Calculated properties

formula & symmetry & system & functional & remark & surface energy σ [J m⁻²] \\
\hline
Ca$_{6}$Pt$_{5}$Au(001) surface & No. 71 & 14.7 Å thick & MACE-MPA-0 (machine-learned potential) & - & 0.75 \\
PuNiC2 & Amm2 & (010) surface, 9.0 Å film & DFT (PBEsol) & - & 2.31 \\
PtNi$_{3}$(010) surface & No. 12 & 3.9 Å thick & PBEsol+SOC & - & 2.49 \\
ScTeSe(010) surface & No. 63 & 7.2 Å thick & DFT (PBEsol) & - & 0.69 \\
TaCo$_{2}$Al(110) surface & No. 225 & 6.2 Å thick & HISS & doubtful: it includes the strain energy of another functional's geometry & 2.81 \\
Sc4GeO8 & C2/m & (100) surface, 10.1 Å film & SevenNet-0 (machine-learned potential) & - & 0.98 \\
ZrNi2Si2 & I4/mmm & (100) surface, 7.5 Å film & HSE06 hybrid DFT & doubtful: it includes the strain energy of another functional's geometry & 2.51 \\
Pd$_{8}$GaTe$_{2}$(010) surface & No. 2 & 12.0 Å thick & r2SCAN+SOC & doubtful: it includes the strain energy of another functional's geometry & 0.94 \\
Ba$_{4}$Rh$_{2}$AuZn(11$\bar{2}$0) surface & No. 187 & 4.5 Å thick & r2SCAN+rVV10 & - & 0.59 \\
LaCuIn & P-62m & (10-10) surface, 6.4 Å film & r2SCAN meta-GGA & - & 1.14 \\
KNaPdSe$_{2}$(110) surface & No. 36 & 7.1 Å thick & DFT (PBEsol) & - & 0.79 \\
ZnGaAsS(11$\bar{2}$0) surface & No. 160 & 17.6 Å thick & HSE06 hybrid DFT & - & 0.54 \\
Ru$_{5}$Ni(10$\bar{1}$0) surface & No. 155 & 4.0 Å thick & HSE06 hybrid DFT & doubtful: it includes the strain energy of another functional's geometry & 3.13 \\
ScCoH$_{3}$(100) surface & No. 63 & 6.9 Å thick & HSE06 hybrid DFT & doubtful: it includes the strain energy of another functional's geometry & 1.71 \\
Ag5Cu4 & Fmm2 & (010) surface, 17.6 Å film & DFT (PBEsol) & - & 1.19 \\
LaCuNiGe$_{2}$(100) surface & No. 119 & 8.3 Å thick & WC & doubtful: it includes the strain energy of another functional's geometry & 1.60 \\
Ir$_{3}$Ni$_{7}$(110) surface & No. 12 & 10.4 Å thick & r2SCAN meta-GGA & - & 2.71 \\
IrAuSn$_{4}$(101) surface & No. 123 & 15.0 Å thick & DFT (PBEsol) & - & 0.62 \\
SrLa$_{3}$Zn$_{2}$(101) surface & No. 123 & 7.2 Å thick & r2SCAN meta-GGA & - & 0.81 \\
Ga3Al2NP4 & Cm & (010) surface, 3.7 Å film & SevenNet-0 (machine-learned potential) & - & 0.50 \\
Ti$_{2}$NbPd(110) surface & No. 123 & 6.7 Å thick & r2SCAN meta-GGA & - & 2.13 \\
Li3AlGa2O6 & Cm & (010) surface, 4.6 Å film & DFT (PBEsol) & - & 0.90 \\
MgZn$_{4}$Se$_{4}$Te(010) surface & No. 8 & 8.2 Å thick & HSE06 hybrid DFT & - & 0.34 \\
Y$_{2}$Ni$_{6}$B(111) surface & No. 225 & 17.8 Å thick & WC & doubtful: it includes the strain energy of another functional's geometry & 1.45 \\